First-principles data

At the DFT-r2SCAN level, monoclinic ordered Mg0.75Zn0.25Pt [#12] shows an average DOS within approximately ±0.4 eV of the Fermi level of 0.232 states/eV per atom. According to DFT-PBEsol, a neutral Ti-on-Hf antisite in HfTiN2 [R-3m] (28-atom cell) has an average DOS within approximately ±0.4 eV of the Fermi level of 0.407 states/eV per atom. According to HSE12, a neutral Ge vacancy (site 2 of 3) in Sr2PtNi3Ge4 [P-4m2] (30-atom cell) has an average DOS within approximately ±0.4 eV of the Fermi level of 0.414 states/eV per atom. According to MS-B86bl, MgNiZn11 [P-1] has an average DOS within approximately ±0.4 eV of the Fermi level of 0.309 states/eV per atom. At the DFT-HSE06 level, v_La[0] in cubic Al2La6O [#225] (36-atom cell) shows an average DOS within approximately ±0.4 eV of the Fermi level of 0.736 states/eV per atom. At the DFT-r2SCAN level, Ge_C in trigonal CSi11 [#156] (1 in 4) shows an average DOS within approximately ±0.4 eV of the Fermi level of 0.070 states/eV per atom. According to DFT-PBEsol, O substituting for N (site 3 of 4) in Hf3Ti5N8 [R-3m] (4.17% O) has an average DOS within approximately ±0.4 eV of the Fermi level of 0.375 states/eV per atom. At the r²SCAN+rVV10 level, Zn_Mn in G-phase Al12Mn (1 in 4) shows an average DOS within approximately ±0.4 eV of the Fermi level of 0.336 states/eV per atom. At the SCAN level, rhombohedral InO2Sb [#166] (remark: doubtful) shows an average DOS within approximately ±0.4 eV of the Fermi level of 0.161 states/eV per atom. According to DFT-PBEsol, tetragonal CaP2Pt4 [#136] has an average DOS within approximately ±0.4 eV of the Fermi level of 0.451 states/eV per atom. At the DFT-r2SCAN level, C_i[0] in trigonal AsOsZr [#157] (27-atom cell) shows an average DOS within approximately ±0.4 eV of the Fermi level of 0.350 states/eV per atom. According to DFT-PBEsol, ZrSn3S5BrTe2 [P1] (middle pair) has an average DOS within approximately ±0.4 eV of the Fermi level of 0.278 states/eV per atom. At the DFT-r2SCAN level, tetragonal Au8Cu7Mo [#139] (middle pair) shows an average DOS within approximately ±0.4 eV of the Fermi level of 0.363 states/eV per atom and a pair association energy (negative favors association) of -1.380 eV. According to r²SCAN+rVV10, Ca_Ti in 211 MAX phase AlCTi2 (1 in 16) has an average DOS within approximately ±0.4 eV of the Fermi level of 0.433 states/eV per atom. According to MS-B86bl, Ir_Co in tetragonal Al4CoNi2Pt [#99] (1 in 4) has an average DOS within approximately ±0.4 eV of the Fermi level of 0.389 states/eV per atom, a spin polarization near the Fermi level of 7.34 %, a net μ_spin per cell of 1.321 Bohr magnetons and a highest spin moment of any atom of 0.598 Bohr magnetons. At the DFT-r2SCAN level, Si_Ga in tetragonal Ga2LaPdRh [#119] (1 in 10) shows an average DOS within approximately ±0.4 eV of the Fermi level of 0.600 states/eV per atom. According to vdW-DF-C09, Cl substituting for O in Sc2Ti2Sn2O [I4/mmm] (1 in 5) has an average DOS within approximately ±0.4 eV of the Fermi level of 0.850 states/eV per atom. According to DFT-HSE06, Y3Pd8Cu [Cm] has an average DOS within approximately ±0.4 eV of the Fermi level of 0.360 states/eV per atom. At the SOGGA level, Ni_Ir in D019 Ir3W (1 in 18) shows an average DOS within approximately ±0.4 eV of the Fermi level of 0.596 states/eV per atom. At the DFT-PBEsol level, a neutral Ag interstitial in Sr5Ag3 [Fmmm] (32-atom cell) shows an average DOS within approximately ±0.4 eV of the Fermi level of 0.686 states/eV per atom. At the r²SCAN+D3(BJ)-ATM level, a vanadium substitutional on Ti in delta′-NTi2 [#141] (5% V) shows an average DOS within approximately ±0.4 eV of the Fermi level of 0.474 states/eV per atom. According to DFT-r2SCAN, v_Al[0] in trigonal AgAl3Ge2La3 [#157] (27-atom cell) has an average DOS within approximately ±0.4 eV of the Fermi level of 0.446 states/eV per atom. According to HSE12s+SOC, orthorhombic B4MoTa3W4 [#38] has an average DOS within approximately ±0.4 eV of the Fermi level of 0.280 states/eV per atom. According to DFT-PBEsol, Ti2Rh3Cu [P-3m1] has an average DOS within approximately ±0.4 eV of the Fermi level of 0.431 states/eV per atom.